Computed values

1. barium orthogermanate [P2<sub>1</sub>/m]: DFT (r2SCAN) electron band mass 0.46 m0
2. PtSnTe [P2<sub>1</sub>3]: DFT (r2SCAN) calculated band-gap energy 0.2 eV
3. MgScVS<sub>4</sub> [Imma]: DFT (r2SCAN) ⟨q<sub>Bader</sub>⟩(Mg) 1.68 e, ⟨q<sub>Bader</sub>⟩(Sc) 1.89 e, ⟨q<sub>Bader</sub>⟩(V) 1.59 e, ⟨q<sub>Bader</sub>⟩(S) -1.29 e
4. AgZn<sub>7</sub>Ga<sub>4</sub> [P-3m1]: DFT (r2SCAN) ⟨q<sub>Bader</sub>⟩(Ag) -0.19 e, ⟨q<sub>Bader</sub>⟩(Zn) 0.07 e, ⟨q<sub>Bader</sub>⟩(Ga) -0.07 e
5. NiGeSe3 [C2/m]: r2SCAN+rVV10 hole effective mass at 18° from the c* axis 1.1 m0, effective hole mass along a direction 18° from the a axis 1.5 m0, m<sub>h</sub>* (∥ b) 2.3 m0
6. MoSe<sub>6</sub>ICl<sub>6</sub> [P-1]: r2SCAN+U+rVV10 m<sub>e</sub>* (24° from [1−10]) 2.9 m0, m<sub>e</sub>* at 17° from the ab-plane normal 4.0 m0, m<sub>e</sub>* (23° from [110]) 16 m0
7. Ca3In2P4 [C2/c]: DFT (r2SCAN) K<sub>0</sub> 46 GPa
8. ZrMoGa [Imma]: DFT (r2SCAN) plasma frequency ω<sub>p</sub> 4.32 eV, square root of the mean-square Fermi velocity 4.19 ×10⁵ m/s, electrical resistivity times electron MFP 11.9 ×10⁻¹⁶ Ω m², lowest Drude plasma frequency 4.04 eV, ħω_p (max) 4.54 eV, product of bulk resistivity and mean free path (ρ<sub>0λ</sub>) along the optimal axis 10.8 ×10⁻¹⁶ Ω m²
9. orthorhombic Ti₂AgN [Cmcm]: DFT (r2SCAN) ε<sub>2</sub>^inter(0.5 eV) 67, ε<sub>2</sub>^inter(0.75 eV) 47, ε<sub>2</sub>^inter(1 eV) 38, ε<sub>2</sub>^inter(1.25 eV) 33, ε<sub>2</sub>^inter(1.5 eV) 29, ε<sub>2</sub>^inter(2 eV) 18
10. Ag<sub>2</sub>CuMnF<sub>8</sub> [C2]: r2SCAN+U number of 2p electrons per fluorine atom in filled states 5.7, F 2p-band center vs. E<sub>F</sub> (occupied states) -4.16 eV
11. Na<sub>6</sub>Sn<sub>2</sub>Se<sub>7</sub> [C2/c]: hybrid DFT (HSE06) calculated band-gap energy 2.4 eV
12. Sr<sub>3</sub>Cu<sub>2</sub>Zn<sub>2</sub>Sb<sub>4</sub> [P-3m1]: r2SCAN+rVV10 calculated band-gap energy 0.0 eV
13. Sc<sub>4</sub>InSnC<sub>2</sub> [P-6m2]: DFT (r2SCAN) mean atomic volume 18 Å³/atom
14. BaPbCr2O8 [C2/m]: hybrid DFT (HSE06) calculated band-gap energy 3.4 eV
15. aluminum tantalate [Cmmm]: DFT (r2SCAN) dE_g/dP -1.2 meV/GPa, calculated change in band gap per unit volumetric strain 0.27 eV, calculated derivative of the smallest direct gap with respect to ln V 0.27 eV, bulk modulus under hydrostatic loading 231 GPa
16. Ba3Si4P6 [P21/m]: DFT (r2SCAN) stiffness coefficient c<sub>44</sub> 25.9 GPa, stiffness coefficient c<sub>55</sub> 51.1 GPa, stiffness coefficient c<sub>66</sub> 26.8 GPa, stiffness coefficient c<sub>15</sub> -1.2 GPa, stiffness coefficient c<sub>25</sub> 0.2 GPa, stiffness coefficient c<sub>35</sub> -0.3 GPa
17. rhombohedral Ag₆RuF₁₂ [R-3]: DFT (r2SCAN) ΔE to next VB (same spin) 0.00 eV
18. SmCuO<sub>2</sub> [R-3m]: DFT (r2SCAN) stiffness coefficient c<sub>11</sub> 182 GPa, stiffness coefficient c<sub>12</sub> 70.3 GPa, stiffness coefficient c<sub>13</sub> 91.8 GPa, stiffness coefficient c<sub>33</sub> 255 GPa, stiffness coefficient c<sub>44</sub> 11.7 GPa, stiffness coefficient c<sub>14</sub> -2.1 GPa
19. Ba<sub>2</sub>NbO<sub>3</sub>N [Cmcm]: DFT (r2SCAN) density of states effective mass for electrons 1.1 m0, 300 K effective density of conduction-band states N<sub>C</sub> 3.1e+19 cm^-3, gap to the next-higher conduction band 1.05 eV, hole effective mass 0.54 m0, m*<sub>DOS</sub>,h 1.7 m0, effective DOS N<sub>v</sub> (T = 300 K) 5.6e+19 cm^-3
20. KLiMnBr4 [P21/m]: r2SCAN+U+rVV10 abs(C<sub>Q</sub>) for Li 0.054 MHz, frequency of the uppermost Li NQR line 0.027 MHz, manganese electric field gradient (V<sub>zz</sub>) -3.99 ×10²¹ V/m², asymmetry parameter of the electric field gradient at Mn 0.36, abs(C<sub>Q</sub>) for Mn 31.8 MHz, frequency of the uppermost Mn NQR line 9.31 MHz
21. bismuth nickel manganese oxide [R3]: hybrid DFT (HSE06) calculated direct band gap 2.34 eV, calculated electronic band gap E<sub>g</sub> with SOC included 2.11 eV
22. Tl2MoCl6 [I4/mmm]: r2SCAN+U+rVV10 shifted to the HSE06 gap refractive index n (λ → ∞) 2.19, optical dielectric constant 4.80, index of refraction at 589 nm 2.44, long-wavelength birefringence 0.133, Δn(589 nm) 0.349, optical absorption edge at 1 μm⁻¹ (direct transitions only) 2.22 eV
23. Ba2OClF [P3m1]: r2SCAN+rVV10 ab-plane effective electron mass 0.44 m0, electron effective mass along c 0.50 m0
24. YNbSn [P4/nmm]: DFT (r2SCAN) CIE 1976 lightness 77, a* (CIELAB colour) -3, b* -2, chroma C* 4
25. AuScGeS<sub>3</sub> [Cmcm]: DFT (r2SCAN) number of 3p electrons per sulfur atom in filled states 4.7, centroid of the occupied S 3p PDOS (E<sub>VBM</sub> = 0) -3.23 eV
26. C<sub>6</sub>H<sub>13</sub>ClN<sub>2</sub> [Cmc2<sub>1</sub>]: r2SCAN+rVV10 shifted to the HSE06 gap optical absorption edge at 1 μm⁻¹ (direct transitions only) 6.41 eV, calculated E<sub>onset</sub> − E<sub>g</sub> 0.16 eV, optical absorption edge at 10 μm⁻¹ (direct transitions only) 7.19 eV, α<sub>direct</sub> at λ = 589 nm 0.00 per μm, theoretical maximum power conversion efficiency of a 0.5 μm thick solar cell from direct absorption 0.0 %
27. CoIr3 [I4/mmm]: DFT (r2SCAN) intensity reflection coefficient at 450 nm 73 %, intensity reflection coefficient at 550 nm 72 %, intensity reflection coefficient at 633 nm 71 %, intensity reflection coefficient at 650 nm 71 %
28. ordered Ba<sub>0.5</sub>Ca<sub>2.5</sub>Zn<sub>2</sub> [P4/mmm]: DFT (r2SCAN) bare Drude plasma energy 4.27 eV, minimum unscreened plasma energy over polarizations 3.11 eV, energy of the lowest-lying plasmon 9.34 eV, −ε<sub>1</sub>/ε<sub>2</sub> at 633 nm 0.63, solar absorptance at zero transmittance 32 %, visible light transmittance of a 10 nm film 42 %
29. Y<sub>4</sub>GeSb<sub>2</sub>Se [P2/m]: r2SCAN+rVV10 stiffness coefficient c<sub>44</sub> 59.6 GPa, stiffness coefficient c<sub>55</sub> 59.1 GPa, stiffness coefficient c<sub>66</sub> 44.4 GPa, stiffness coefficient c<sub>15</sub> -20.7 GPa, stiffness coefficient c<sub>25</sub> 19.7 GPa, stiffness coefficient c<sub>35</sub> -2.3 GPa
30. CsMn(SeO<sub>4</sub>)<sub>2</sub> [C2/m]: DFT (r2SCAN) net magnetization 0.0 Bohr magnetons per atom
31. HoB12H12 [C2/c]: DFT (r2SCAN) ΔE<sub>f</sub> -0.3 eV atom⁻¹
32. ScZn<sub>5</sub> [P6/mmm]: DFT (r2SCAN) ε<sub>2</sub>^inter(3 eV) 19, ε<sub>2</sub>^inter(5 eV) 6.5